Simulation summary

[a collision-limit estimate on CCSD(T)//PBE0-D3(BJ)] gas-phase reaction Pt(PF3)4 → Pt(PF3)3 + PF3 (remark: not checked against measurements): log10 of an upper bound on the high-pressure rate constant in s⁻¹ (200 °C) = 8.8, log10 of an upper bound on the high-pressure rate constant in s⁻¹ (300 °C) = 11.0, log10 of an upper bound on the high-pressure rate constant in s⁻¹ (400 °C) = 12.5
[a collision-limit estimate on r2SCAN-D4//PBE0-D3(BJ)] gas-phase reaction SiF3(OEt) → SiF3 + OEt (remark: not checked against measurements): log10 of an upper bound on the high-pressure rate constant in s⁻¹ (200 °C) = -34.4, log10 of an upper bound on the high-pressure rate constant in s⁻¹ (300 °C) = -24.9, log10 of an upper bound on the high-pressure rate constant in s⁻¹ (400 °C) = -18.3
[a collision-limit estimate on ωB97M(2)//PBE0-D3(BJ)] gas-phase reaction Si(GeH3)Cl3 → SiCl3 + GeH3 (remark: not checked against measurements): log10 of an upper bound on the high-pressure rate constant in s⁻¹ (200 °C) = -16.1, log10 of an upper bound on the high-pressure rate constant in s⁻¹ (300 °C) = -10.1, log10 of an upper bound on the high-pressure rate constant in s⁻¹ (400 °C) = -5.8
[a collision-limit estimate on ωB97M-V//PBE0-D3(BJ)] gas-phase reaction BCpCl2 → BCl2 + Cp (remark: not checked against measurements): log10 of an upper bound on the high-pressure rate constant in s⁻¹ (200 °C) = -20.7, log10 of an upper bound on the high-pressure rate constant in s⁻¹ (300 °C) = -13.7, log10 of an upper bound on the high-pressure rate constant in s⁻¹ (400 °C) = -8.8